[PBEsol] Ba2UCoO6 (space group No. 225), In dopant on a Co site, site fraction 1/4: net spin moment of the cell = 8.195 μB, largest spin moment on one atom = 2.296 μB
[r²SCAN] Y2ScGaN4 (space group No. 12), neutral Y vacancy, 32 atoms per supercell (remark: doubtful: the moment doesn't fit the electron count, so bands are partly filled on this k-mesh): net spin moment of the cell = 2.829 μB, largest spin moment on one atom = 0.642 μB
[HSE06] K2TaNbO6 (space group No. 44), neutral O vacancy (site 2 of 3), 30 atoms per supercell (remark: doubtful): net spin moment of the cell = 0.250 μB, largest spin moment on one atom = 0.059 μB
[PBEsol] NpSeO5, N dopant on an O site (site 3 of 3) in a sheet, 10% N substitution: net spin moment of the cell = 1 μB, largest spin moment on one atom = 0.606 μB
[HLE17] Cu2CdSnTe4 (space group No. 121), Mn dopant on a Cu site, 25% Mn substitution (remark: doubtful: the moment doesn't fit the electron count, so bands are partly filled on this k-mesh): net spin moment of the cell = 4.27 μB, largest spin moment on one atom = 4.399 μB
[LDA] Ba6PtS5 (space group C2/m), neutral Ba vacancy (site 2 of 2), 36-atom cell: net spin moment of the cell = 1.98 μB, largest spin moment on one atom = 0.445 μB
[r2SCAN+rVV10] Ni2SiO4 (space group Fd-3m), Na substituting for Ni, 1 in 16: net spin moment of the cell = 29.07 μB, largest spin moment on one atom = 1.660 μB
[r²SCAN] Ga4As3Sb (space group No. 121), neutral Sb vacancy, 40 atoms per supercell: net spin moment of the cell = 1 μB, largest spin moment on one atom = 0.069 μB
[PBEsol] ScAg2CoF7 (space group Imma), O substituting for F (next to 1 Sc), 1 in 28 (remark: not the ground state): net spin moment of the cell = 13 μB, largest spin moment on one atom = 2.745 μB
[AM05+U] LiMnPO4 (space group No. 63), Cu dopant on a Mn site, site fraction 1/4 (remark: not the ground state): net spin moment of the cell = 15.96 μB, largest spin moment on one atom = 4.633 μB
[PBEsol] LiZn2GaO4 (space group No. 121), neutral Li vacancy, 32 atoms per supercell: net spin moment of the cell = 1 μB, largest spin moment on one atom = 0.155 μB
[LDA] BaPb2I6 (space group No. 166), neutral I vacancy (site 3 of 3), 36 atoms per supercell (remark: doubtful: the moment doesn't fit the electron count, so bands are partly filled on this k-mesh): net spin moment of the cell = 0.554 μB, largest spin moment on one atom = 0.021 μB
[vdW-DF2] CaYCuSTe2 (space group No. 63), Bi dopant on a Te site, site fraction 1/12 (remark: doubtful): net spin moment of the cell = 0.124 μB, largest spin moment on one atom = 0.025 μB
[BEEF-vdW] chalcopyrite ZnSiAs2 (space group I-42d), Nb substituting for Zn, 1 in 10: net spin moment of the cell = 1.073 μB, largest spin moment on one atom = 0.663 μB
[PBEsol] HfO2 (space group No. 137), Fe dopant on a Hf site, 25% Fe substitution: net spin moment of the cell = 4 μB, largest spin moment on one atom = 2.966 μB
[LDA] kesterite-type Cu2ZnGeS4, Ta dopant on a Ge site, site fraction 1/4 (remark: doubtful: the moment doesn't fit the electron count, so bands are partly filled on this k-mesh): net spin moment of the cell = 0.719 μB, largest spin moment on one atom = 0.484 μB
[PBEsol] Sc2CrH6 (space group No. 225), Mn dopant on a Cr site, site fraction 1/4 (remark: doubtful: the moment doesn't fit the electron count, so bands are partly filled on this k-mesh): net spin moment of the cell = 0.555 μB, largest spin moment on one atom = 0.044 μB
[PBEsol] Mg2Co3CuO8 (space group R3m), Ir substituting for Co, 1 in 6 (remark: doubtful: the moment doesn't fit the electron count, so bands are partly filled on this k-mesh): net spin moment of the cell = 2.317 μB, largest spin moment on one atom = 0.352 μB
[PBEsol+U] BaGd2O4 (space group Fd-3m), neutral Ba vacancy, 28-atom cell: net spin moment of the cell = 54 μB, largest spin moment on one atom = 6.846 μB
[PBEsol+U] Li2CrCl4 (space group C2/c), neutral O interstitial, 28-atom cell (remark: not the ground state): net spin moment of the cell = 14 μB, largest spin moment on one atom = 3.843 μB
[AM05] NaC (space group No. 71), Ba dopant on a Na site, site fraction 1/16 (remark: doubtful: the moment doesn't fit the electron count, so bands are partly filled on this k-mesh): net spin moment of the cell = 0.524 μB, largest spin moment on one atom = 0.023 μB
[r²SCAN] K2TeBr4I2 (space group No. 87), neutral I-on-Te antisite, 36 atoms per supercell: net spin moment of the cell = 1.001 μB, largest spin moment on one atom = 0.228 μB
[r2SCAN+rVV10] Sr2AlNbO6 (space group Fm-3m), Fe substituting for Al, 1 in 4: net spin moment of the cell = 5 μB, largest spin moment on one atom = 4.037 μB
[HSE06] B1 CrN, Pd dopant on a Cr site, site fraction 1/16 (remark: not the ground state; doubtful): net spin moment of the cell = 46 μB